{"formula": "GaN(10-10) slab with each top Ga terminated by a single NH2 and each top N by a single H", "case": "Mo atom (bonded to 2 O and 2 Cl, and to 2 N of the surface) of intact adsorbed MoO2Cl2, areal coverage of 1.01 per square nanometer", "xc": "r2SCAN ΔSCF on r2SCAN+rVV10 geometries", "remark": "not checked against measurements; less sure, as electrons probably drifted into a level that the hole pulls down; less sure for a transition metal in a compound", "core-level Mo 3d5/2 binding-energy shift (relative to Mo bonded to 2 O and 2 Cl in gaseous MoO2Cl2) [eV]": -3.39, "final-state (screening) part of the Mo 3d5/2 shift (relative to Mo bonded to 2 O and 2 Cl in gaseous MoO2Cl2) [eV]": -1.71}